Computed values

| formula | symmetry | functional | E_form [eV atom⁻¹] |
|---|---|---|---|
| MgZn2S3 | P3m1, no. 156 | SevenNet-l3i5 (machine-learned potential) | -1.01 |